Computed values

Q: What does PBEsol give for Ti2S (space group P-3m1)?
A: The elastic-constant Debye temperature T<sub>D</sub> is 457.6 K.

Task: estimate the WC result for RbCaH2F (space group P4/mmm).
Answer: m<sub>h</sub>* (harmonic average over directions) 0.818 m₀

Q: What does HSE06+BSE give for GaInLi<sub>2</sub>O<sub>4</sub> (space group I-4) (at p = 6 GPa)?
A: The refractive index at 589 nm including excitonic effects is 1.969.

Task: estimate the PBEsol result for AlGaSe<sub>4</sub>Y<sub>6</sub> (space group C2/m) ((001) biaxial strain, ε = +1%).
Answer: electronic DOS in a window of about ±0.4 eV centered on the Fermi energy 0.282 states/eV per atom, strain energy E<sub>s</sub> 1.611 meV atom⁻¹ and half-trace of the in-plane stress tensor (compression negative) 1.032 GPa

Q: What does LDA (VWN) give for Ge<sub>2</sub>Si<sub>3</sub>Sn (space group I-4m2) (uniaxial [001] strain of -2.4%) (remark: doubtful: the gap is so narrow that the bands may be crossed or inverted)?
A: The calculated energy band gap is 0.02 eV.

Task: estimate the PBEsol result for Al5PAs4 (space group I-4m2).
Answer: static dielectric constant κ 11.3

Q: What does LDA give for In3AlNSb3 (space group Cm)?
A: The electronic DOS in a window of about ±0.2 eV centered on the Fermi energy is 0.331 states/eV per atom.

Task: estimate the r2SCAN result for InGeBi (space group Cm).
Answer: volume per atom 26.2 Å^3/atom